Within PBEsol on HSE06 geometries, the complex formed by a Li atom occupying an Al lattice site and a Ca atom occupying an Al lattice site in 2H-AlN (charge 0, spin 1/2, about C1 symmetry, nucleus: Li with 4 N at 1.87 to 2.04 Å, part of the defect, 2.04 Å from the atom with the most spin) is found to have an isotropic ⁷Li hyperfine coupling a of -1.31 MHz, an axial ⁷Li hyperfine coupling b (A∥ = a + 2b) of -2.27 MHz and a net spin on the atom (in its Voronoi cell) of 0.051 electrons. Within PBEsol on HSE06 geometries, Li on Ga's site next to O on N's site in wurtzite GaN [P63mc] (charge 0, spin 1/2, about Cs symmetry, nucleus: Li with 2 N at 1.94 Å and 1 O at 2.01 Å, part of the defect, 2.43 Å from the atom with the most spin) is found to have an isotropic ⁷Li hyperfine coupling a of -3.77 MHz, an axial ⁷Li hyperfine coupling b (A∥ = a + 2b) of 1.51 MHz, a quadrupole coupling eQVzz/h of ⁷Li of -0.28 MHz and a net spin on the atom (in its Voronoi cell) of 0.018 electrons. The complex formed by a Li interstitial and a substitutional Zn atom in diamond cubic Si (charge 0, spin 1/2, about C1 symmetry, nucleus: Li with 1 Zn at 2.38 Å and 9 Si at 2.49 to 2.84 Å, part of the defect, 2.68 Å from the atom with the most spin) was studied in DD-PBE0 on HSE06 geometries (remark: probably depends on the cell's size), where its isotropic ⁷Li hyperfine coupling a equals -1.27 MHz, its axial ⁷Li hyperfine coupling b (A∥ = a + 2b) equals -0.40 MHz, its quadrupole coupling eQVzz/h of ⁷Li equals 0.06 MHz and its net spin on the atom (in its Voronoi cell) equals 0.012 electrons. The complex formed by a Li interstitial and a C atom occupying an O lattice site in monoclinic Ga$_{2}$O$_{3}$ (charge 0, spin 1/2, on the O site with 4 Ga at a mean 2.01 Å, about C1 symmetry, nucleus: Li with 3 O at 1.78 to 1.89 Å, 1 C at 2.17 Å and 2 Ga at 2.27 to 2.33 Å, part of the defect, 2.17 Å from the atom with the most spin) was studied in HSE06 (remark: this charge is never the stable one), where its isotropic ⁷Li hyperfine coupling a equals -1.05 MHz, its axial ⁷Li hyperfine coupling b (A∥ = a + 2b) equals 1.79 MHz, its quadrupole coupling eQVzz/h of ⁷Li equals -0.26 MHz, its field-gradient asymmetry η equals 0.10 and its net spin on the atom (in its Voronoi cell) equals 0.004 electrons.